Crystal, Symmetry, System, Functional, Remark, Result
H-decorated V_O near the interface of SiO2 on the polar faces of 4H-polytype SiC, -, "3.1 Å into the amorphous SiO2 from interface 1, the Si face, (0001), of 4H-SiC against SiO2", TASK, one site in one model; the same calculation in HSE06 missed its lab check, transition level above valence band of 4H-SiC (+1/0) 1.86 eV
α-aluminium oxide, -, "La-on-Al substitution next to an O monovacancy (La_Al–V_O), charge +1, spin 1/2, about C1 symmetry, nucleus: Al with 5 O at 1.78 to 2.00 Å, 2.94 Å from the atom with the most spin", HSE06, -, net spin on the atom (in its Voronoi cell) 0.158 electrons; net s spin on the atom (in its PAW sphere) 0.009 electrons; net p spin on the atom (in its PAW sphere) 0.021 electrons; net d spin on the atom (in its PAW sphere) 0.012 electrons
InGaZnO4 (amorphous), -, "O atom (bonded to 2 Ga and 1 Zn; to 1 In, 2 Ga and 1 Zn without the defect; 3.20 Å from the defect) at interstitial H (charge +1; as a hydroxyl; nearest metals Ga at 2.6 Å, In at 2.7 Å, In at 2.7 Å, Ga at 3.0 Å and Zn at 3.4 Å)", HSE06 on r²SCAN geometries, such values missed their lab check; a learned potential made the glass; includes a lasting rearrangement of the glass, quadrupole coupling C_Q of ¹⁷O 3.66 MHz
zinc-blende GaAs, F-43m, "Be on Ga's site next to Se on As's site, charge 0, atom: Se with 1 Be at 2.39 Å and 3 Ga at 2.55 Å, part of the defect", r²SCAN ΔSCF, "such values missed their lab check, which had only other elements; one k-point can split like atoms by about 0.3 eV", core-level Se 3d binding-energy shift (relative to Se on As's site at charge +1) -0.32 eV; initial-state part of the Se 3d shift (relative to Se on As's site at charge +1) -0.37 eV; final-state (screening) part of the Se 3d shift (relative to Se on As's site at charge +1) 0.05 eV
hexagonal hafnium diboride, P6/mmm, "AlB2-type structure, in tension along [2-1-10], other stresses relaxed", RPBE, not checked against measurements; in r2SCAN an instability sets in before the peak, engineering tensile strain at the peak stress 25 %
adsorbate-free ZrN(100), -, "etch step *Zr + *NH2 + HF(g) → *Zr-F + NH3(g) (HF turning NH2 into NH3; once the site has reacted with 2 HF), 1.36 nm² cell", r²SCAN+rVV10, not checked against measurements; a better way to the gas may need less, desorption energy of the gaseous product 1.74 eV
amorphous In-Ga-Zn oxide (In:Ga:Zn = 10:1:1), -, "In atom (bonded to 5 O; 3.85 Å from the defect) at interstitial H (charge -1; as H on metal; nearest metals In at 1.7 Å, In at 2.0 Å, In at 3.1 Å, In at 3.5 Å and Ga at 3.7 Å)", HSE06 on r²SCAN geometries, "such values missed their lab check, which had only other elements; a learned potential made the glass; usually not the lowest form at this charge", quadrupole coupling C_Q of ¹¹⁵In -153 MHz
cadmium telluride, -, "Ti-on-Cd substitution (Ti_Cd), in its lowest form at each charge", HSE06, not checked against measurements, transition level above valence band (+1/0) 0.73 eV; pressure coefficient of the transition level's height above the valence band (+1/0) -6 meV/GPa; pressure coefficient of the transition level's depth below the conduction band (+1/0) 92 meV/GPa
non-crystalline In-Zn oxide of metal composition In:Zn = 1:2, -, hydroxyl's O at interstitial H (charge +1), LAK ΔSCF on r²SCAN geometries, "a learned potential made the glass; without the cell's charged background, about 0.2 eV higher per unit of positive charge; some sites aren't minima in HSE06; some sites include a lasting rearrangement of the glass", "core-level O 1s binding-energy shift (relative to its element's mean in the defect-free film, mean over the 6 sites where it's bonded to 3 Zn) 1.66 eV"
amorphous phase of TiSi2O6, -, "one Cl2 molecule, at one cell's lowest site, centred 2.7 Å from the nearest atom of the undisturbed glass, closest contact Cl to Ti 2.76 Å", rev-vdW-DF2 on r²SCAN+rVV10 geometries, "not checked against measurements; a learned potential made the glass; bonds of the glass change; for the intact gas, which may also react with the glass; counted from a lower form of the glass", "solution energy (from the free gas, negative if bound) 0.11 eV"
the reaction Ru(C2H4)Cl3* → RuCl3* + C2H4* on Al/Ru-terminated RuAl(110), -, -, r²SCAN+rVV10//rev-vdW-DF2, the same calculation in rev-vdW-DF2 missed its lab check; the slab's lower magnetic state isn't used; the top lies below the separated reactants or products, activation barrier from the adsorbed reactant 0.11 eV
non-crystalline In-Zn oxide of metal composition In:Zn = 1:1, -, "O atom (bonded to 2 In and 2 Zn; 3.06 Å from the defect) at an O vacancy holding two H (charge +2; as one H on metal and a hydroxyl; the missing O was bonded to 3 In and 1 Zn; nearest metals Zn at 1.8 Å, In at 2.2 Å, In at 2.3 Å, In at 2.8 Å and In at 3.0 Å)", HSE06 on r²SCAN geometries, such values missed their lab check; a learned potential made the glass, quadrupole coupling C_Q of ¹⁷O 3.50 MHz
the reaction Rh(C2H4)2(Cp)* → Rh(C2H4)2* + (Cp)* on Rh(111) precovered with 1.3 (Cp) per nm², -, 1.57 nm² cell, optB88-vdW//rev-vdW-DF2, "the same calculation in rev-vdW-DF2 missed its lab check on clean surfaces' barriers; the path may rise further; only an estimate, as no saddle converged", activation barrier from the adsorbed reactant 0.44 eV
m-zirconium oxide, -, "F-on-O substitution next to a Si-on-Zr substitution (F_O–Si_Zr), charge 0, spin 1/2, on the O site with 4 Zr at a mean 2.21 Å, about C1 symmetry, nucleus: Zr with 7 O at 2.05 to 2.28 Å, 3.43 Å from the atom with the most spin", PBEsol on HSE06 geometries, this charge is never the stable one; the isotropic part lacks core polarization, axial ⁹¹Zr hyperfine coupling b (A∥ = a + 2b) -1.27 MHz
bixbyite indium sesquioxide, -, "Ag-on-In substitution (Ag_In), charge +1, spin 1/2, on the In site with 6 O at a mean 2.18 Å, about Ci symmetry, nucleus: In with 6 O at 2.13 to 2.22 Å, 3.87 Å from the atom with the most spin, mean of 2 alike", HSE06, the isotropic part lacks core polarization, principal ¹¹⁵In hyperfine value (smallest in size) -52.5 MHz; principal ¹¹⁵In hyperfine value (middle in size) -58.6 MHz; principal ¹¹⁵In hyperfine value (largest in size) -59.2 MHz
bare (-111) surface of monoclinic HfO2, -, "Ti atom (in I3Ti; bonded to 3 I, and to 2 O of the surface) of reacted TiI4 (split into I3Ti (on Hf and O) and I (on Hf)), coverage 0.76 per nm²", r²SCAN ΔSCF on r²SCAN+rVV10 geometries, "its lab check passed, but had no case like this; its calibration, in a metal, may not carry over; other products may be lower; less sure, as electrons probably drifted into a level that the hole pulls down; less sure for a transition metal in a compound", "core-level Ti 2p3/2 binding energy (from the vacuum level of the adsorbate-free surface, calibrated to one measured line) 462.31 eV"